Computed values

At the r2SCAN+rVV10 shifted to the HSE06 gap level, CdSb2Se4 (C2/m) shows a calculated absorption onset relative to the band gap of 0.41 eV, a direct absorption onset at α = 10 μm⁻¹ of 2.11 eV, a linear absorption coefficient (direct transitions, 589 nm) of 9.3 per μm and a limiting efficiency of a 0.5-micrometre-thick solar cell based on the direct absorption spectrum of 21.2 %.
At the DFT-r2SCAN level, Y5NiGa2 (Pbam) shows an ω_p of 1.86 eV, an RMS Fermi velocity of 2.09 ×10⁵ m/s, a ρ·λ of 31.6 ×10⁻¹⁶ Ω m², a minimum unscreened plasma frequency of 1.36 eV, an ω_p,max of 2.19 eV and a ρ × λ (best axis) of 23.9 ×10⁻¹⁶ Ω m².
According to DFT-r2SCAN, Sr3Ag4Zn4 (Immm) has a V/N of 24.1 Å³/atom.
According to r2SCAN+rVV10, CsRbIn2I8 (R-3) has an electron effective mass m_n* (density of states) of 0.66 m_e, an effective density of states at the conduction band edge at 300 K of 1.4e+19 per cm³, a spacing of the two lowest CBs of 0.27 eV, an effective mass (holes) of 4.4 m_e, a valence-band density-of-states effective mass of 6.7 m_e and an effective density of states in the valence band at 300 K of 4.4e+20 per cm³.
At the DFT-r2SCAN level, ZrNbSnC (P-3m1) shows an unscreened Drude plasma frequency ħω_p of 4.50 eV, a smallest eigenvalue of the unscreened plasma frequency tensor of 2.58 eV, a lowest bulk plasmon energy of 17.80 eV, an absorptance averaged over the solar spectrum in the opaque limit of 44 %, a T_vis of a 10 nm film of 27 % and a spectral width of the hyperbolic regime of 0.00 eV.
At the r2SCAN+rVV10 level, Ba2EuCl7 (P21/c) shows an effective density of states in the valence band at 300 K of 5e+20 per cm³, a VB1–VB2 splitting in the spin channel of the VBM of 0.00 eV and a depth of the opposite-spin valence-band top below the VBM of 0.10 eV.
According to DFT-r2SCAN, Ti4SnSbN2 (P-6m2) has a mean Bader atomic volume of titanium of 9.9 Å^3, a mean Bader atomic volume of tin of 26.5 Å^3, a mean Bader atomic volume of antimony of 25.4 Å^3 and a mean Bader atomic volume of nitrogen of 12.3 Å^3.
At the DFT-r2SCAN level, La2Mg (I4/mmm) shows a ΔH_f of -0.09 eV/atom.
According to r2SCAN+U, Y3CrO6 (R-3) has a ΔH_f of -3.56 eV/atom.
At the DFT-r2SCAN level, Mg2Au3Zn4 (C2/m) shows an interband imaginary permittivity ε″ at 0.5 eV of 58, an interband imaginary permittivity ε″ at 0.75 eV of 49, an interband imaginary permittivity ε″ at 1 eV of 47, an interband imaginary permittivity ε″ at 1.25 eV of 46, an interband imaginary permittivity ε″ at 1.5 eV of 39 and an interband imaginary permittivity ε″ at 2 eV of 23.
At the DFT-r2SCAN level, LiRaZr2F11 (I4/m) shows a ΔH_f of -4.01 eV/atom.
According to DFT-r2SCAN, Sc3ZrPt2 (Pmc21) has an elastic tensor component C44 of 15.1 GPa, an elastic tensor component C55 of 44.2 GPa and an elastic tensor component C66 of 48.2 GPa.